When randomly distributed substitutional O on N sites in cubic TaN (tantalum mononitride) [Fm3̄m, #225] (5.8 per 100 lattice sites, or 12% of the N sites) is calculated with r²SCAN on PBEsol geometries (remark: the perfect host distorts too; many defects may have changed form on relaxing; a cell changed shape, which a film might not allow; not fully relaxed), the rough share of the projected density of states at the Fermi level (on Ta) is 87 %, the rough share of the projected density of states at the Fermi level (on N) is 12 % and the rough share of the projected density of states at the Fermi level (on O) is 1 %.
We ran transition-state theory on optB88-vdW//r²SCAN+rVV10 on (cyclopentadienyl)trimethoxohafnium adsorbed on a-SiO₂ with an OH site density of 4.1 sites/nm² (1.45 nm² cell, gas at 10 Pa) (remark: not checked against measurements; one patch of a glass that a learned potential made; the slab has a lower form) and found that its log10 of the equilibrium fractional coverage by the intact molecule, ignoring reactions (250 °C) is -2.9.
When the gas-phase reaction W(OMe)5 → W(OMe)4 + OMe is calculated with a collision-limit estimate on r²SCAN-D4//PBE0-D3(BJ) (remark: not checked against measurements), the log10 of an upper bound on the high-pressure rate constant in s⁻¹ (200 °C) is -15.4, the log10 of an upper bound on the high-pressure rate constant in s⁻¹ (300 °C) is -9.5 and the log10 of an upper bound on the high-pressure rate constant in s⁻¹ (400 °C) is -5.4.
When the reaction 1/2 F2(g) → F(surface) on F/O/Ru(0001) coadsorption system (4.0 F/nm² added to 1/4 ML of hcp-site O in a 2×2 pattern) (1.01 nm² cell) is calculated with RPBE//r²SCAN+rVV10 (remark: r2SCAN+rVV10 missed its lab check), the mean reaction energy (from zero up to this coverage) is -2.65 eV.